DFT results

Crystal  Space group  Theory  Volume [Å³/atom]
SrCa2PbSe4  P2/m, no. 10  r²SCAN+rVV10  27.8